Calculated properties

With HSE, we obtain for a zirconium-for-hafnium substitution paired with a carbon-for-oxygen substitution (Zr_Hf–C_O) in monoclinic HfO2 (remark: shallow levels aren't counted) a lowest stable charge of -2 e.